Simulation summary

bare Pd(111) surface, C atom (bonded to H, 2 C and Hf; one of 5 alike) of intact adsorbed HfCp(NMe2)3, coverage 0.95 × 10¹⁴ cm⁻² / RPBE ΔSCF on r2SCAN+rVV10 geometries (remark: not checked against measurements; the hole is probably overscreened in this small cell; a charge-transfer final state, so the main line may lie higher) / core-level C 1s binding-energy shift (relative to C bonded to H, 2 C and Hf in gaseous HfCp(NMe2)3, after adding the adsorbate-free surface's work function): 0.29 eV
In interstitial in a-Mo2C, geometry-optimized from the largest cavities, site average / RPBE on r2SCAN geometries (remark: the same calculation in r2SCAN missed its lab check; a learned potential made the glass; single hops understate the barrier to diffusion) / single-hop diffusion barrier, easiest hop: 2.22 eV / saddle-point solution energy of the lowest-barrier hop vs. bulk In: 4.53 eV
the reaction Al(CH3)Cl* → Al(CH3)* + Cl* on Al-terminated NiAl(100) / RPBE//rev-vdW-DF2 / activation barrier relative to the adsorbed reactant: 0.09 eV
the reaction N2H4* + Cl* → NH2NH* + HCl* on Rh(211) precovered with 5.6 Cl per nm², 1.07 nm² cell / RPBE//rev-vdW-DF2 / activation barrier from reactants adsorbed at infinite separation: 1.60 eV / reverse Ea relative to isolated adsorbed products: 0.76 eV / transition-state destabilization relative to the clean surface, both energies referenced to the gas (positive = less stable): 1.35 eV
hydroxyl-covered monoclinic ZrO2(-111) with a bridging OH density of 4.5 × 10¹⁴ cm⁻², intact adsorbed TaCl5, coverage 0.75 × 10¹⁴ cm⁻² / r2SCAN on r2SCAN+rVV10 geometries (remark: a bond of the surface opens) / adsorbate-induced VL shift vs. the surface before adsorption: 1.20 eV
Ge(100)-p(2×2) (clean, buckled dimers), band of the umbrella of CH3 bonded to N (mixed with the antisymmetric deformation of CH3 bonded to N; 8 modes per cell) at the reacting site after the step Hf(NMe2)4 → Hf(NMe2)3* + NMe2*, 1.3 nm² surface cell / r2SCAN+rVV10 (remark: the product may have lower forms) / lower end of the band's harmonic frequency range: 1405 cm⁻¹ / harmonic vibrational frequency of the band's highest mode: 1451 cm⁻¹
a single Zr adatom at a close-packed step of Ag(100) / transition-state theory on r2SCAN+rVV10 (remark: this method missed its lab check on barriers; the adatom is metastable, as it's lower once it enters or rearranges the surface; functionals disagree on its spin) / downhill hop rate across the step edge, per path, 25 °C: 3.4e-06 s⁻¹ / downhill hop rate across the step edge, per path, 100 °C: 0.015 s⁻¹ / downhill hop rate across the step edge, per path, 250 °C: 200 s⁻¹ / downhill hop rate across the step edge, per path, 400 °C: 40000 s⁻¹
anatase (titania), N incorporated on the O sublattice (N_O), spin-polarized, total moment 1 μB at charge state 0 and 0 μB at charge state -1 / HISS (remark: one charge is never the lowest (negative U); the host also self-traps holes; from an extrapolated curve; such barriers missed their lab check, and real ones can be far lower) / height of the crossing point above the initial-state minimum in the configuration coordinate diagram, hole capture at q = -1: 0.25 eV